Simulation summary

[r2SCAN+rVV10] AlN4SbZn2 in Pc, #7: calculated Eg^dir = 1.70 eV
[r²SCAN] MgSiF6 in R-3, (01-12) surface: IP = 10.1 eV